Ba$_2$BiSbO$_4$Cl$_2$ (space group Amm2) was studied in WC (remark: doubtful: it includes the strain energy of another functional's geometry), where its enthalpy of mixing ΔH$_{mix}$ from the Cmcm end members BaSbO$_2$Cl and BaBiO$_2$Cl equals -0.829 meV/atom.